Calculated properties

PBEsol predicts that NaBaCoH6 (space group F-43m) has a bulk modulus of 37 GPa.